Calculated properties

crystal	symmetry	case	theory	heat of formation [eV atom⁻¹]	expt.
HgTi	#123	no spin	r2SCAN	-0.1	-
Ir2MnSe4	#227	-	r2SCAN+rVV10	-0.5	-
Rh6MgAs4	#187	-	r2SCAN	-0.6	-
SnZn3Cs2As4	#72	-	r2SCAN+rVV10	-0.5	-
OsAlSi	P213	-	PBE	-0.2	-
ZnBaF4	#88	-	r2SCAN+rVV10	-3.4	-
Fe2CaSrO6	#155	-	r2SCAN	-2.3	-
PbS	#160	-	r2SCAN	-0.5	PbS (Fm-3m): formation enthalpy -100 kJ/mol (298 K)
Zn3Cs2Se4	#72	-	HSE06	-1.1	-
InCuK2P2	#72	-	r2SCAN+rVV10	-0.4	-
GaNiU	#189	-	r2SCAN	-0.4	-
Mn2NH3S2	#11	-	r2SCAN	-0.7	-
Fe4Ac3LaO12	#26	-	r2SCAN+U	-2.8	-
V4LiO5	#12	-	r2SCAN	-2.4	-
Li2SiH6	#136	-	r2SCAN	-0.2	-
Na2VO2	C2/m	-	r2SCAN	-1.8	-